We ran PBEsol+D3 on the (11-20) surface of RbMgSbBr6 (P312) (7.1 Å film) and found that its electron affinity is 3.7 eV.
We ran TPSS on the (101) face of Ra$_{2}$TeH$_{2}$ (I4/mmm, No. 139) (slab thickness = 4.2 Å) and found that its electron affinity is 1.0 eV.
When a sheet of ZrTeS4 (P2/m) (1 layer) is calculated with DFT-LDA, the electron affinity is 5.0 eV.
When the (111) face of Tl$_{2}$ReCl$_{6}$ (Fm$\bar{3}$m, No. 225) (slab thickness = 22.5 Å) is calculated with HISS (remark: not the ground state), the electron affinity is 4.0 eV.